First-principles data

In-Zn-O in the amorphous phase (In:Zn at. ratio 1:1), O atom (bonded to 2 In and 2 Zn; 3.50 Å from the defect) at an O vacancy holding one H (charge +1; as H on metal; the missing O was bonded to 4 In; nearest metals In at 2.1 Å, In at 2.2 Å, In at 2.2 Å, In at 2.4 Å and Zn at 3.5 Å) / r2SCAN meta-GGA (remark: such values missed their lab check; a learned potential made the glass) / ¹⁷O C_Q -4.29 MHz / η<sub>Q</sub> 0.66
elementary step CHCO* + * → CH* + CO* on Ru(10-15) / optB88-vdW//rev-vdW-DF2 (remark: the same calculation in rev-vdW-DF2 missed its lab check) / activation energy from the adsorbed reactant 0.58 eV
reaction AlCpI* → AlI* + (Cp)* on Al-terminated Al3Ta(110) / r2SCAN+rVV10//rev-vdW-DF2 (remark: the same calculation in rev-vdW-DF2 missed its lab check) / activation energy from the adsorbed reactant 0.76 eV
alpha-quartz SiO2 in P3221, As on Si's site next to P on Si's site, charge +1, spin 1/2, about C1 symmetry, nucleus: O with 1 Si at 1.65 Å and 1 As at 1.72 Å, 1.72 Å from the atom with the most spin / r2SCAN on HSE06 geometries (remark: this charge is never the stable one) / ¹⁷O C<sub>Q</sub> -8.03 MHz / spin-up minus spin-down electron count in the atom's Voronoi cell 0.047 electrons
wurtzite AlN in P63mc, Mn on Al's site, charge +2, 2 unpaired electrons, no free-carrier scattering, 1e20 defects/cm³ / HSE06 (partly with r2SCAN force constants) + T-matrix and Boltzmann transport (remark: the same calculation in r2SCAN missed its lab check on dopants that give free carriers; the defect's scattering is probably a little low; leaves out scattering by the defect's spin or reorientation) / in-plane (⊥ c) lattice thermal conductivity at 300 K 197 W/m·K / c-axis lattice thermal conductivity κ<sub>L</sub> at 300 K 181 W/m·K
a single Ir adatom on two layers of pseudomorphic Cu on Ir(111) / r2SCAN+rVV10 (remark: the added element's arrangement is assumed) / nearest-neighbor Cu distance at the saddle point of the minimum-barrier hop 2.35 angstrom / height h at the TS of the most favorable hop, above the top atom of the clean surface 1.52 angstrom / Bader partial charge at the lowest-barrier hop's transition state -0.46 e / magnitude of the adatom's Hirshfeld spin moment at the transition state of the lowest-barrier hop 1.02 μ_B
monoclinic hafnium oxide in P2<sub>1</sub>/c, N<sub>O</sub>, at the 4e position with 3 Hf and 1 O nearest neighbours, average bond length 2.19 Å, under the growth conditions giving the lowest formation energy, Δμ(N) = -1.03 eV, Δμ(O) = -4.13 eV vs. the elemental references / r2SCAN with HSE06 band edges (remark: not checked against measurements) / charge-state +3 formation energy (E<sub>F</sub> at the VB maximum) -1.75 eV / charge-state +2 formation energy (E<sub>F</sub> at the VB maximum) -0.57 eV / charge-state +1 formation energy (E<sub>F</sub> at the VB maximum) 0.98 eV / charge-state 0 formation energy (E<sub>F</sub> at the VB maximum) 2.43 eV / charge-state -1 formation energy (E<sub>F</sub> at the VB maximum) 4.55 eV / formation energy ΔE<sub>f</sub> with the Fermi level at the center of the bandgap 1.71 eV
amorphous InGaZnO4 of low density (5.24 g/cm³), O atom (bonded to 2 Ga and 1 Zn at 1.84 to 1.93 Å), defect-free, quenched sample 5 / HSE06 on r2SCAN geometries (remark: such values missed their lab check; a learned potential made the glass) / ¹⁷O C_Q 5.71 MHz
bare Cu(111), HfCl4 adsorbed, 0.88 nm² cell / optB88-vdW//r2SCAN+rVV10 (remark: not checked against measurements) / molecular adsorption energy (negative if bound) -0.78 eV
single nickel solute atom on a substitutional site 2.4 Å below the (111) surface of aluminum / rev-vdW-DF2 / vertical offset of Ni above the highest atoms of the clean substrate -2.47 angstrom / displacement Δr of Ni from its nominal lattice site 0.08 angstrom / shortest Ni–Al distance 2.69 angstrom / q<sub>Bader</sub>(Ni) -0.96 e / largest shift in a host atom's position 0.10 angstrom
P42/nmc tetragonal HfO<sub>2</sub>, La on 6.25% of cation sites, compensating O vacancies on 1.56% of O sites, in-plane lattice fixed to the polar phase's (111) plane at -1% biaxial strain, most stable orientation of this phase, one Hf<sub>30</sub>La<sub>2</sub>O<sub>63</sub> special quasirandom structure / DFT-LDA (remark: not checked against measurements; the tetragonal cell is distorted, and is tetragonal only on average) / calculated bandgap energy (counting any defect levels) 4.16 eV
non-crystalline In–Ga–Zn oxide with [In]:[Ga]:[Zn] = 2:1:1, Ga atom (bonded to 5 O; 2.68 Å from the defect) at interstitial H (charge -1; as a hydroxyl; nearest metals Zn at 2.5 Å, Zn at 2.6 Å, Ga at 2.7 Å, In at 2.8 Å and Ga at 3.0 Å) / HSE06 on r2SCAN geometries (remark: such values missed their lab check; a learned potential made the glass; the structure isn't a minimum in HSE06; metals trap two of the electrons, and in HSE06 such forms are almost never as stable as charge +1; includes a lasting rearrangement of the glass) / nuclear quadrupole coupling constant C_Q of ⁷¹Ga 17.9 MHz